Calculated properties

Task: estimate the PBE0-D3(BJ)//ωB97X-D3(BJ) result for the reactant complex of the gas-phase ligand exchange MoO2Br2 + In(CH3)3 → MoO2(CH3)Br + In(CH3)2Br (singlet) (remark: not checked against measurements).
Answer: enthalpy at 298 K relative to the separated reactants -25.3 kJ/mol